{"formula": "CoSe2Ti6", "sg": "P-62m", "xc": "SevenNet-l3i5 (machine-learned potential)", "second-order elastic constant C44 [GPa]": 54.59, "νH": 0.350, "longitudinal sound speed in the polycrystalline material [km s⁻¹]": 4.888, "S-wave velocity of the polycrystalline material [km s⁻¹]": 2.348, "θD^el [K]": 315.1}
{"formula": "Al2Ga3N2P3", "sg": "I-4m2", "xc": "PBEsol", "second-order elastic constant C44 [GPa]": 77.72, "νH": 0.270, "Vickers hardness (empirical model) [GPa]": 9.261, "longitudinal sound speed in the polycrystalline material [km s⁻¹]": 6.986, "S-wave velocity of the polycrystalline material [km s⁻¹]": 3.921, "θD^el [K]": 515.7}
{"formula": "N4TaZr4", "sg": "I4/m", "xc": "PET-MAD-S 1.6 (machine-learned potential)", "second-order elastic constant C44 [GPa]": 106.8, "νH": 0.253, "longitudinal sound speed in the polycrystalline material [km s⁻¹]": 6.675, "S-wave velocity of the polycrystalline material [km s⁻¹]": 3.839, "θD^el [K]": 539.8}
{"formula": "Fe2NiPd", "sg": "I4/mmm", "xc": "EAM (force field)", "second-order elastic constant C44 [GPa]": 75.54, "νH": 0.364}
{"formula": "CdS2Te3Zn4", "sg": "R3m", "xc": "PET-OMAD-S (machine-learned potential)", "second-order elastic constant C44 [GPa]": 18.78, "νH": 0.319, "longitudinal sound speed in the polycrystalline material [km s⁻¹]": 3.963, "S-wave velocity of the polycrystalline material [km s⁻¹]": 2.045, "θD^el [K]": 231.6}
{"formula": "Cu2GeSnY2", "sg": "P3m1", "xc": "MACE-MPA-0 (machine-learned potential)", "second-order elastic constant C44 [GPa]": 64.03, "νH": 0.240, "longitudinal sound speed in the polycrystalline material [km s⁻¹]": 4.779, "S-wave velocity of the polycrystalline material [km s⁻¹]": 2.796, "θD^el [K]": 337.1}
{"formula": "Rb2KAt3", "sg": "P-3m1", "xc": "PET-MAD-S 1.6 (machine-learned potential)", "second-order elastic constant C44 [GPa]": 6.81, "νH": 0.377, "longitudinal sound speed in the polycrystalline material [km s⁻¹]": 1.692, "S-wave velocity of the polycrystalline material [km s⁻¹]": 0.752, "θD^el [K]": 66.55}
{"formula": "CdPbP2", "sg": "I-42d", "xc": "r²SCAN", "second-order elastic constant C44 [GPa]": 36.33, "νH": 0.297, "longitudinal sound speed in the polycrystalline material [km s⁻¹]": 3.950, "S-wave velocity of the polycrystalline material [km s⁻¹]": 2.123, "θD^el [K]": 235.0}